Computed values

LiFe2P2 (P4mm); DFT-r2SCAN; cell volume per atom 17 Å³/atom